HISS predicts that H interstitial defect in the vicinity of the orthorhombic HfO2(100)/a-SiO2 interface (site in a-SiO2 at 1.9 Å from interface no. 1, bound to 1 O in the +1 state and to 1 Si in the -1 state) (remark: one site in one model; a metastable level in HSE06; the H stays a proton, with its electrons on the stack's own atoms; the same calculation in HSE06 missed its lab check) has a thermodynamic transition level (+1/0) with respect to the valence band maximum of orthorhombic HfO2 of 6.46 eV.
hybrid DFT (HSE06) predicts that O vacancy in amorphous In–Sn–Zn–O with a cation ratio In:Sn:Zn of 3:1:2 (average over 3 sites with 3 In + 1 Zn around the O site, EF at the CBM, relative to ½O2) (remark: a learned potential made the glass; not checked against measurements) has an E_f (q = +2) of 2.42 eV.
r2SCAN with a full core hole predicts that an O atom (of a hydroxyl; neighbours Zn at 1.99 Å (which has 4 O), Zn at 2.00 Å (4 O), Zn at 2.08 Å (4 O); H at 0.977 Å; 0.98 Å from the defect) at interstitial H (charge +1; as a hydroxyl; nearest metals Zn at 2.5 Å, Zn at 2.5 Å, Zn at 2.5 Å, Zn at 2.6 Å and Zn at 2.7 Å) in non-crystalline In-Zn oxide of metal composition In:Zn = 1:5 (spectral broadening 1 eV, measured ZnO peak used as the energy calibration standard) (remark: such values missed their lab check; a learned potential made the glass) has an O K-edge onset energy (σ = 0.25 Mb) of 533.83 eV, an E_centroid (O K-edge XAS, 528–548 eV) of 539.56 eV, a position of the 1st of 4 absorption peaks at the O K edge of 536.8 eV, an O K-edge absorption peak energy (2nd of 4 peaks) of 539.1 eV, a position of the 3rd of 4 oxygen K-edge X-ray absorption peaks of 544.0 eV and a X-ray absorption peak energy Ep (O K edge, 4th of 4 peaks) of 547.4 eV.
ωB97X-D3(BJ) gives the transition state of the gas-phase abstraction Rh(C2H4)2(acac) + F → Rh(CH3C(O)CHC(CH2)O)(C2H4)2 + HF (doublet path; acac: acetylacetonate) a breaking C–H bond length of 1.46 Å, a Mayer bond order (MBO) of the C–H bond being broken of 0.44, a forming F–H bond length of 1.16 Å and a MBO of the forming F–H bond of 0.45.
r2SCAN with half a core hole gives an O atom (neighbours Ga at 1.83 Å (which has 4 O), In at 2.10 Å (6 O), In at 2.21 Å (6 O)) in amorphous indium gallium zinc oxide with an atomic ratio of In:Ga:Zn = 2:1:1 (quenched structure 5, no defects, broadening of 1 eV, energy axis shifted so the ZnO peak matches experiment) (remark: such values missed their lab check; a learned potential made the glass) an O K-edge onset energy (σ = 0.25 Mb) of 531.93 eV, an E_centroid (O K-edge XAS, 528–548 eV) of 538.59 eV, a position of the 1st of 2 absorption peaks at the O K edge of 534.0 eV and an O K-edge absorption peak energy (2nd of 2 peaks) of 539.6 eV.
BEEF-vdW on rev-vdW-DF2 geometries gives an ordered monolayer of the carboxylic acid C13H26O2 (R-COOH → RCOO* + ½ H2, R = dodecyl) on clean copper (110) surface (1-molecule cell, 5.58 molecules/nm²) (remark: this kind of calculation missed its lab check; such changes were mostly too negative; a thicker slab binds a little more weakly) a work function change upon coating of 0.10 eV.
r2SCAN+rVV10 gives the band of the antisymmetric C-H stretch of CH3 bonded to Si (6 modes per cell) at the reacting site after the step Hf-O-H* + SiMe3(NMe2) → Hf-O-SiMe3* + HNMe2 (earlier: HfCl4 binds at O-H and loses Cl as HCl, then H2O replaces the grafted group's Cl with OH, releasing HCl (three times)) on α-cristobalite SiO2(101) with a single-silanol density of 4.9 nm⁻² (lateral cell size 1.6 nm²) (remark: the product may have lower forms) an average bond length for the stretching mode of 1.095 Å and a Cartesian harmonic force constant k coupling the two atoms along their bond of 30.0 eV/Å².
LAK on r2SCAN geometries predicts that a Ga atom (bonded to 5 O; 2.43 Å from the defect) at an O vacancy holding one H (charge +1; as H on metal; the missing O was bonded to 3 Ga; nearest metals Ga at 1.8 Å, Ga at 2.1 Å, Ga at 2.4 Å, Ga at 3.2 Å and Ga at 3.5 Å) in amorphous Ga2O3 (remark: such values missed their lab check; a learned potential made the glass) has a C_Q(⁷¹Ga) of 18.3 MHz.
ωB97M-V/SMD//B3LYP-D4 with no outer waters and a literature proton hydration energy gives the reaction [Cd(HSO4)(H2O)5]⁺(aq) ⇌ [Cd(SO4)(H2O)5](aq) + H⁺(aq) (ligand, in any protonation state: sulfate) (remark: this method missed its lab check; the method's mean absolute error on like measurements is 4.1 log units) an ionisation constant pKa at 25 °C of -2.9 and a standard Gibbs free energy of reaction at 25 °C of -16.5 kJ/mol.
DFT (r2SCAN) gives Fe migration by the interstitial mechanism in θ-Al2O3 (C2/m) (path: the lowest for long-range travel along one line, charge +3) (remark: a rival form or path lies close; the supercell may bias an open shell's anisotropy; not checked against measurements) a migration energy Em at ΔV/V0 = -1.5% (hydrostatic) of 0.618 eV, a migration energy Em at ΔV/V0 = +1.5% (hydrostatic) of 0.663 eV, a migration energy at +2% biaxial strain in the (001) plane of 0.613 eV, an activation energy for migration with uniaxial stress along [100] giving -1% strain of 0.647 eV and an activation energy for migration with uniaxial stress along [100] giving +1% strain of 0.641 eV.
r2SCAN+rVV10//rev-vdW-DF2 gives the reaction Hf(N(CH3)2)Cp(NH)* → Hf(N(CH3)2)(Cp)* + NH* on Hf/N-terminated HfN(100) (remark: this method puts whole depositions too far uphill) a surface reaction energy ΔE, each adsorbate in its own cell of 1.59 eV.
hybrid DFT (HSE06) gives S on O's site next to Si on Hf's site in monoclinic HfO2 (P21/c) (charge -1, spin 1/2, on the O site with 4 Hf at a mean 2.20 Å, about C1 symmetry, nucleus: O with 1 Si at 1.70 Å and 2 Hf at 2.12 to 2.13 Å, 1.7 Å from the atom with the most spin) (remark: this charge is never the stable one) a p-projected spin magnetization within the atom's PAW sphere of 0.029 electrons.
r2SCAN-D4 on a saddle from the learned potential OrbMol-v2 gives the gas-phase silylation RhCl3 + Si2Cl6 → Rh(SiCl3)Cl2 + SiCl4 (remark: not checked against measurements; DFT didn't confirm this saddle; a ground state's spin is unsure) a saddle-point electronic energy on the singlet PES relative to the reactant asymptote of 60.4 kJ/mol.
rev-vdW-DF2 gives HI on Ru/Si-terminated RuSi(110) (CsCl type) with 5.1 I/nm² precoverage (simulation cell of 0.97 nm² in the surface plane) a q_ads (Bader) of 0.14 e, a ΔΦ (after minus before adsorption) of -0.06 eV and a highest harmonic wavenumber of the adsorbate of 1837 cm⁻¹.
r2SCAN ΔSCF predicts that the Ga–Al complex (GaHf–AlZr) in ordered Hf0.5Zr0.5O2 (Pc) (polar orthorhombic phase, Hf and Zr in alternate (001) planes, charge -2, atom: O with 1 Al at 1.87 Å, 1 Ga at 1.91 Å and 1 Zr at 2.20 Å, 1.9 Å from the defect) (remark: such values missed their lab check) has an O 1s core-level shift relative to the same site in the perfect crystal of -0.29 eV, an O 1s core-level shift with respect to the site-averaged pristine bulk value of -0.51 eV, an initial-state component of the oxygen 1s XPS chemical shift, referenced to the same crystallographic site in the defect-free host of -0.48 eV and a screening contribution to the O 1s binding-energy shift with respect to the corresponding site in the pristine crystal of 0.19 eV.
r2SCAN+rVV10 predicts that polar orthorhombic (Pca21) ZrO2 with Ge on 3.12% of the cation sites and Ce on 3.12% of the cation sites (stress-free, one quasi-random Zr30GeCeO64 cell, single domain, axis 1 the long one and 3 along the polarization as counted from fluorite) (remark: not checked against measurements) has a piezoelectric charge coefficient (d33) of -2.8 pm/V, a piezoelectric charge coefficient (d31) of -3.3 pm/V, a piezoelectric charge coefficient (d32) of -3.2 pm/V, a piezoelectric charge coefficient (d15) of -3.2 pm/V, a piezoelectric charge coefficient (d24) of 10.0 pm/V and a d33,f (clamped film, along c) of -4.79 pm/V.
r2SCAN+rVV10 gives Si(OEt)4 adsorbed on bare In0.5Ga0.5As(110) (undissociated, 0.51 molecules/nm²) (remark: this method missed its lab check; the alloy is an ordered stand-in) an adsorption energy E_ads (negative = exothermic) of -1.45 eV.
DFT (PBEsol) gives Zn-doped Σ9 (221)[1-10] symmetric tilt grain boundary of fcc Rh (1 solute atom per 0.87 nm²) (remark: the same calculation in r2SCAN missed its lab check) a ΔE_seg for the most stable segregation site, bulk Rh substitutional reference (negative = attractive) of -0.12 eV.
binary-encounter-Bethe (BEB) theory on G0W0 levels//ωB97X-D3(BJ) gives gaseous Cu(NMe2) (name: (dimethylamido)copper) (remark: not checked against measurements) a peak total electron-impact ionisation cross-section of 13.4 Å² and an electron impact energy at maximum σ_ion of 83 eV.
TASK predicts that H_i near the interface of Al0.25Ga0.75As grown pseudomorphically on GaAs(001) (interface 1, 0.1 Å into the GaAs, charge-dependent bonding: 1 As + 1 Ga (q = +1), 1 Ga (q = -1)) (remark: one site in one model; the same calculation in HSE06 missed its lab check) has an effective electron correlation energy, U_eff, of the defect in charge state 0 of -0.84 eV.
r2SCAN+rVV10 gives a free-standing (001) film of 6 cation layers cut from polar orthorhombic (Pca21) ZrO2 (polar axis c, 1×2 cell, with 3 × (OH⁻ added on the positive face and H⁺ added on the negative face) per 53 Å² cell) (remark: not checked against measurements; includes the effect of the field from its faces' net charge; rough, as the bare film leaves this phase) a total-energy change per pair of compensating surface charges, relative to the bare film, with H2O consumed (negative if favored) of -1.711 eV.
r2SCAN-D4/SMD//B3LYP-D4 predicts that the wet-etch step in which aqueous F⁻ breaks the Si-Ge bond of the SiGe cluster model Si(GeH3)(OH)2-GeH3 (1 explicit waters beyond the reactants, c(etchant) = 1 mol/L, associative) (remark: this method missed its lab check; with so few waters the separated reactants lie too high, so the etchant seems too reactive) has a Gibbs free energy of the reactant complex relative to the separated reactants at 25 °C of -23.4 kJ/mol, a ΔG of TS1 for Si-F bond formation at 25 °C with respect to the separate reactants of 4.7 kJ/mol, a G_rel of the 1st intermediate (adduct, T = 25 °C, referenced to separated reactants) of -23.3 kJ/mol, a relative free energy of TS2 at 25 °C (Si-Ge cleavage, separated reactants taken as zero) of -20.7 kJ/mol, a free energy of intermediate 2, with the bond cleaved and a new group on the centre, relative to the isolated reactants at 25 °C of -42.4 kJ/mol and a free energy of the H-transfer transition state TS3 relative to the isolated reactants at 25 °C of -36.6 kJ/mol.
HSE06 on r2SCAN+rVV10 geometries predicts that O-deficient, Gd-doped monoclinic HfO2 (P21/c), 6.25% of cation sites holding Gd and 1.56% of O sites empty for charge neutrality (epitaxially strained to the (111) plane of the polar phase at +1% biaxial strain, in its own lowest-energy orientation, single Hf30Gd2O63 SQS) (remark: not checked against measurements; the monoclinic phase is strongly distorted; 4f levels left out) has a computed electronic band gap (counting any defect levels) of 5.60 eV.
hybrid DFT (HSE06) gives Os on Al's site in wurtzite AlN (P63mc) (charge +3, spin 1, about C3v symmetry, nucleus: Al with 4 N at 1.85 to 2.00 Å, 3.21 Å from the atom with the most spin, mean of 6 alike) (remark: the isotropic part lacks core polarization) a smallest-magnitude principal value of the ²⁷Al hyperfine tensor of 4.40 MHz, an aluminum-27 A-tensor principal value ranked second by magnitude of 4.64 MHz and a largest-magnitude principal component of A(²⁷Al) of 8.66 MHz.
HSE06 + one-dimensional multiphonon theory predicts that the N–Mg complex (NO–MgZn) in GaInO4Zn (P2/m) (cation-ordered structure, O site coordinated by 2 Ga + 2 Zn (mean distance 2.03 Å), total magnetic moment 1 μB for q = 0 and 0 μB for q = -1) (remark: the pair isn't bound at some charges; such values missed their lab check badly, and real capture can be far faster) has an electron capture cross-section σn at 300 K via direct multiphonon emission, defect charge q = 0 before capture of 1.7e-15 cm², an electron capture cross-section σn at 150 K via direct multiphonon emission, defect charge q = 0 before capture of 2.5e-15 cm², an electron capture cross-section σn at 450 K via direct multiphonon emission, defect charge q = 0 before capture of 1.3e-15 cm², an electron capture coefficient Cn at 300 K by direct multiphonon capture, initial charge state 0 of 3.9e-08 cm³/s and an activation energy of the electron capture cross-section near 300 K, charge state 0 of -0.02 eV.
optB88-vdW//rev-vdW-DF2 predicts that CoCp2 adsorbed on Co/Si-terminated CoSi(100) precovered with 6.4 Cl per nm² (simulation cell of 1.56 nm² in the surface plane) (remark: the same calculation in rev-vdW-DF2 missed its lab check on clean surfaces; includes a transfer of charge that depends on the cell, and is probably overstated; it binds differently on the clean surface) has a change in adsorption energy relative to the clean surface (positive = weaker binding) of -0.96 eV.
harmonic transition-state theory on rev-vdW-DF2 predicts that the reaction SiF3I* → SiF3* + I* on Si-terminated HfSi(210) (axes b < c < a) (remark: this method missed its lab check on barriers) has a lg(k_fwd/s⁻¹) at 200 °C of 10.6, a lg(k_fwd/s⁻¹) at 300 °C of 10.9, a lg(k_fwd/s⁻¹) at 400 °C of 11.1, a log10 of the site-normalized backward rate constant in s⁻¹ at unit coverages, 300 °C of -1.5 and a log10 of the fraction of gas-phase collisions with the surface that lead to reaction at 300 °C of -0.1.
r2SCAN molecular dynamics predicts that the recoil ejection of SiF from the surface of dimerized Si(100) (2×1) carrying 3.4 F atoms/nm² on former OH sites of an adlayer of one OH and one H per dimer, with all OH lined up on one side of the row (8.666 eV center-of-mass recoil of SiF along the outward normal, with its Si atom 1.51 Å below the highest atom and 3 Si-Si bonds to the substrate, cell area 1.18 nm², T = 0 K, one trajectory) has a z(8.8 fs) − z(0) for SiF of 0.51 Å, a z(19.3 fs) − z(0) for SiF of 1.06 Å, a z(29.8 fs) − z(0) for SiF of 1.50 Å, a z(44.8 fs) − z(0) for SiF of 2.03 Å, a z(61.3 fs) − z(0) for SiF of 2.54 Å and a z(79.3 fs) − z(0) for SiF of 3.03 Å.
HSE06 (relaxed in HSE06) gives F on O's site in amorphous In-Ga-Zn oxide (In:Ga:Zn = 2:1:2) (at an O site originally bonded to Zn at 1.97 Å, In at 2.04 Å, In at 2.09 Å) (remark: a learned potential made the glass; not checked against measurements; one site in one model) a Fermi level, counted upwards from the conduction band minimum, at which the ion takes two electrons and parts into a neutral O vacancy and a distant ion (charge +1) of 0.88 eV.
DFT (r2SCAN) predicts that AlCo (Pm-3m) (constant hydrostatic P = −2 GPa, tension ∥ [111], other σij relaxed, σ and ε referenced to the state under P alone) (remark: run without spin, though a magnetic state lies lower at the highest stress) has an ε_trans along [1-10] at ε_axial = +15% of -2.6 %, an ε_trans along [1-10] at ε_axial = +17.5% of -3.0 %, an ε_trans along [1-10] at ε_axial = +20% of -3.4 %, an ε_trans along [1-10] at ε_axial = +22.5% of -3.9 %, an ε_trans along [1-10] at ε_axial = +25% of -4.3 % and an ε_trans along [1-10] at ε_axial = +27.5% of -4.7 %.
r2SCAN+rVV10//rev-vdW-DF2 predicts that Pt(CH3)* → Pt* + CH3* on the Pt(111) surface (remark: this method puts whole depositions too far uphill) has a surface reaction energy ΔE, each adsorbate in its own cell of 0.20 eV.
RPBE on rescaled rev-vdW-DF2 geometries predicts that a single H_N substitution 4.8 Å below the N-terminated (10-11) surface of ε-TaN (remark: the same calculation in rev-vdW-DF2 missed its lab check on pure metals) has a substitution energy (H taken from gaseous ½ H2, N returned to gaseous NH3 minus 3/2 H2) of 2.45 eV.